CaMgAsI (#166) by HSE06 -> calculated monolayer bandgap E_g 2.54 eV
CdZn4O5 (I-4m2), Cd vacancy by r2SCAN with HSE06 band edges (remark: further charges may be stable) -> trap level E_t − E_v (+2/0) 0.46 eV, trap depth E_c − E_t (+2/0) 1.43 eV, trap level E_t − E_v (-1/-2) 1.11 eV, trap depth E_c − E_t (-1/-2) 0.78 eV
Al11O15N (#1), aluminum vacancy, at (0.27, 0.75, 0.74) on Wyckoff site 1a, growth optimized to form this defect by r2SCAN with HSE06 band edges -> formation energy (E_F = E_g/2) 4.98 eV
Zn2SnSiAs4 (101) surface (#82), top layer Zn, then As, from the bulk band edges by HSE06 -> ionization energy 5.22 eV